Calculated properties

With HISS, we obtain for the (11-20) surface of La2AsSb [P63/mmc] (4.4 Å film) a computed smallest direct gap of 1.305 eV.
With DFT (PBEsol), we obtain for the (11-20) surface of KHBr2 [P63/mmc] (12.8 Å film) a computed smallest direct gap of 4.488 eV.
With sX-LDA, we obtain for the (110) surface of BaPo [Fm-3m] (12.5 Å film) a computed smallest direct gap of 1.254 eV.
Calculations on a (100)-oriented GaLaSrO₄ surface [I4mm] (t_film = 7.7 Å) with HSE12 yield a computed smallest direct gap of 4.481 eV.
With DFT (r2SCAN), we obtain for a (010)-oriented LaCO surface [C2/m] (t_film = 4.0 Å) a computed smallest direct gap of 4.059 eV.
Calculations on a (100)-oriented Hg₅S₂Te₃ surface [I4̄m2] (t_film = 4.4 Å) with DFT (r2SCAN) (remark: doubtful: the cells may differ in a second way, such as a distortion that only some of them made, so their differences needn't come from the stated change) yield a computed smallest direct gap of 1.101 eV.
Calculations on a free-standing 2D crystal of HgCdTe₂ [P2₁/c] (1L) with GAM yield a computed smallest direct gap of 1.463 eV.
Calculations on a (112̄0)-oriented HfRb₂F₆ surface [P3̄m1] (t_film = 6.1 Å) with hybrid DFT (HSE06) yield a computed smallest direct gap of 8.045 eV.
With DFT-LDA, we obtain for a free-standing 2D crystal of Sn₂SSe₃ [R3̄m] (1L) a computed smallest direct gap of 0.832 eV.
With HSE06+D3, we obtain for a free-standing 2D crystal of Ga₆In₂Se₇S [Cm] (thickness of 2 layers) a computed smallest direct gap of 2.393 eV.
With hybrid DFT (HSE06), we obtain for In4GaAs4Sb [I-4m2] a computed smallest direct gap of 0.201 eV.
With hybrid DFT (HSE06), we obtain for a (110)-cut slab of ZnHgS₂ (thickness ≈ 8 Å, indices referred to the ordered cell, Te substituted for the outermost S) a computed smallest direct gap of 2.348 eV.